Calculated properties

Zr2MnAu [P4/mmm] by DFT-r2SCAN -> reflectance (λ = 450 nm) 46 %, reflectance (λ = 550 nm) 57 %, reflectance (λ = 633 nm) 59 %, reflectance (λ = 650 nm) 59 %
Sr3Pt2Sb3 [Cmcm] by r²SCAN+rVV10 -> reflectance (λ = 450 nm) 41 %, reflectance (λ = 550 nm) 39 %, reflectance (λ = 633 nm) 43 %, reflectance (λ = 650 nm) 43 %
Sc [P63/mmc] by DFT-r2SCAN -> reflectance (λ = 450 nm) 50 %, reflectance (λ = 550 nm) 48 %, reflectance (λ = 633 nm) 52 %, reflectance (λ = 650 nm) 52 %
Y4GaGeTe2 [P2/m, No. 10] by r²SCAN+rVV10 -> reflectance (λ = 450 nm) 33 %, reflectance (λ = 550 nm) 32 %, reflectance (λ = 633 nm) 33 %, reflectance (λ = 650 nm) 34 %
YRhGe [P-62m, No. 189] by DFT-r2SCAN -> reflectance (λ = 450 nm) 41 %, reflectance (λ = 550 nm) 45 %, reflectance (λ = 633 nm) 43 %, reflectance (λ = 650 nm) 43 %
A15 Nb3Pt [Pm-3n] by DFT-r2SCAN -> reflectance (λ = 450 nm) 67 %, reflectance (λ = 550 nm) 66 %, reflectance (λ = 633 nm) 64 %, reflectance (λ = 650 nm) 65 %
Ca2Cu3Ga4Al [P-4m2, No. 115] by DFT-r2SCAN -> reflectance (λ = 450 nm) 47 %, reflectance (λ = 550 nm) 63 %, reflectance (λ = 633 nm) 61 %, reflectance (λ = 650 nm) 63 %
La6As2P3S [C2/m, No. 12] by r²SCAN+rVV10 -> reflectance (λ = 450 nm) 30 %, reflectance (λ = 550 nm) 30 %, reflectance (λ = 633 nm) 31 %, reflectance (λ = 650 nm) 32 %
YSc2AgN [P4/mmm, No. 123] by DFT-r2SCAN -> reflectance (λ = 450 nm) 42 %, reflectance (λ = 550 nm) 43 %, reflectance (λ = 633 nm) 41 %, reflectance (λ = 650 nm) 41 %
NdCo2P2 [I4/mmm] by DFT-r2SCAN -> reflectance (λ = 450 nm) 38 %, reflectance (λ = 550 nm) 43 %, reflectance (λ = 633 nm) 47 %, reflectance (λ = 650 nm) 48 %
TiIrSi [P-62m, No. 189] by DFT-r2SCAN -> reflectance (λ = 450 nm) 45 %, reflectance (λ = 550 nm) 50 %, reflectance (λ = 633 nm) 54 %, reflectance (λ = 650 nm) 54 %
LiTmSn [P63mc, No. 186] by DFT-r2SCAN -> reflectance (λ = 450 nm) 41 %, reflectance (λ = 550 nm) 50 %, reflectance (λ = 633 nm) 55 %, reflectance (λ = 650 nm) 55 %
Ba2Ag3SnBi4 [P-4m2] by r²SCAN+rVV10 -> reflectance (λ = 450 nm) 49 %, reflectance (λ = 550 nm) 54 %, reflectance (λ = 633 nm) 51 %, reflectance (λ = 650 nm) 51 %
Ta3Mn4Al [P4/mmm, No. 123] by DFT-r2SCAN -> reflectance (λ = 450 nm) 53 %, reflectance (λ = 550 nm) 55 %, reflectance (λ = 633 nm) 56 %, reflectance (λ = 650 nm) 56 %
YMg3Pd12 [P4/mmm, No. 123] by DFT-r2SCAN -> reflectance (λ = 450 nm) 58 %, reflectance (λ = 550 nm) 52 %, reflectance (λ = 633 nm) 52 %, reflectance (λ = 650 nm) 52 %
MgIr2Ge2 [P4/nmm, No. 129] by DFT-r2SCAN -> reflectance (λ = 450 nm) 55 %, reflectance (λ = 550 nm) 53 %, reflectance (λ = 633 nm) 54 %, reflectance (λ = 650 nm) 55 %